compound	symmetry	system	method	remark	result	observed
Cu3Ag	I4/mmm	-	r2SCAN+rVV10	-	formation enthalpy 0.10 eV per atom	-
BaYBS₄	C2/m	-	SevenNet-0 (machine-learned potential)	-	formation enthalpy -1.56 eV per atom	-
Sr2MnSnO6	I4/m	-	r2SCAN+rVV10	-	atomic volume 12.0 Å3/atom	-
MgZn₃Ge₂O₈	Cm	-	LDA	doubtful: it includes the strain energy of another functional's geometry	formation energy referenced to the Cmc21 phases of Mg₂GeO₄ and Zn₂GeO₄ 2.234 meV per atom	-
FrFeF6	R-3	-	r2SCAN	doubtful	electron band mass 6.42 m0	-
K₂RbBiF₆	R3	(112̄0)-plane biaxial strain: +3%	r2SCAN	-	static dielectric constant κ 6.1	-
beryllium sulphide	P3̄m1	under biaxial strain of -3% in the (0001) plane, other dimensions fixed	SevenNet-0+D3(BJ) (machine-learned potential)	without LO-TO splitting	highest phonon wavenumber at q = 0 (without LO–TO splitting) 598 1/cm	-
SrPb₄Se₂S₃	Immm	-	PET-OMAD-S (machine-learned potential)	-	formation enthalpy -0.85 eV per atom	-
HfNiGe	P63mc	-	PBEsol	-	elastic modulus C33 245.2 GPa; elastic modulus C44 107.0 GPa; Drude plasma energy ħω_p averaged over directions 2.007 eV; ωp (basal plane) 2.203 eV; c-axis Drude plasma frequency 1.542 eV; product of resistivity and electron mean free path, averaged over directions 41.69 10⁻¹⁶ Ω m²	-
V₂CGe	C2/m	-	r2SCAN	-	ρ 6.439 g/cm³; mean distance to the closest neighbouring atom 2.160 Å; lattice constant a 5.072 Å; unit-cell edge length b 2.989 Å; c lattice constant 6.499 Å; angle between the a and c axes of the conventional cell 102.4 degrees	V2CGe (P63/mmc): density = 6.5 g/cm³
PtTe₅	P1̄	-	HSE06	-	atomic volume 30.0 Å3/atom	-
RbAlBr₆	P1	-	LDA	doubtful	hole eff. mass (directional harmonic avg.) 2.168 m0	-